Simulation summary

1. Nb2VN3 [R32], +2.4% uniaxial strain along [1-100]: r²SCAN mean density of states in a window of roughly ±0.2 eV centred on EF 0.096 states/eV per atom, E_strained − E_unstrained 8.177 meV/atom, uniaxial stress σ (positive in tension) 11.10 GPa
2. Au4Zn [I4/mmm, no. 139]: GGA-PBEsol mean density of states in a window of roughly ±0.2 eV centred on EF 0.272 states/eV per atom